GW (G0W0@PBE) run on KCl finished: computed E_gap = 7.87 eV [observed: band gap 8.7 eV (single crystal, direct)]
PET-MAD-S 1.6 (machine-learned potential) run on Al4PAs3 (space group Amm2, #38) finished: bulk modulus = 70 GPa
DFT-LDA run on Fe2P-type Pt2Ge, +0.75% uniaxial deformation along [1-100] finished: DOS within ~0.2 eV of EF = 0.227 states/eV per atom
SevenNet-0 (machine-learned potential) run on NiZnNI (space group R3m) finished: minimum optical phonon frequency ω_min at the Γ point (imaginary modes negative) = 53.46 1/cm
HSE run on MoW2S6, nanosheet, +1% in-plane biaxial strain finished: computed E_gap = 2.32 eV
WC run on orthorhombic PtSi, at p = 6 GPa finished: DOS within ~0.2 eV of EF = 0.226 states/eV per atom
r²SCAN run on Zr2PbCaO6 (space group Pmm2, #25) finished: a-axis lattice constant = 4.075 Å, unit cell dimension b = 8.199 Å, c = 4.310 Å, density = 6.061 g cm⁻³, mean NN distance = 2.114 Å
GGA-PBEsol run on ScIn5N6 (space group Cm, #8) finished: heat of formation = -0.33 eV/atom
GGA-PBE run on W3TaSi8 (space group C2/m, #12) finished: heat of formation = -0.35 eV/atom
GGA-PBEsol run on Ta2ScLaO8 (space group Cm, #8), -0.75% uniaxial deformation along [001] finished: computed E_gap = 3.31 eV
GGA-PBEsol run on SnCd2SiO6 (space group R3, #146), in the Mg2SnSiO6 lattice finished: computed E_gap = 2.43 eV
r²SCAN run on ScInN2 (space group P3m1) finished: mean atomic volume = 14.9 A^3/atom
PBE+D3 run on CuCl2 (space group P-3m1) (remark: doubtful: it includes the strain energy of another functional's geometry) finished: energy relative to the P4/mmm phase = -161.8 meV per atom
GGA-PBEsol run on Hg2SrCd (space group Fm-3m, #225) (remark: without LO-TO splitting) finished: highest phonon wavenumber at q = 0 (without LO–TO splitting) = 126 1/cm
GGA-PBEsol run on Na2K3Cl5 (space group Immm, #71), +0.5% uniaxial deformation along [010] finished: strain-induced change in total energy = -0.041 meV per atom, uniaxial stress (tension positive) = 0.220 GPa
non-SCC DFTB+LJ (tight binding) run on MoS2, sheet, +4% biaxial strain in its plane finished: minimum optical phonon frequency ω_min at the Γ point (imaginary modes negative) = 474.2 1/cm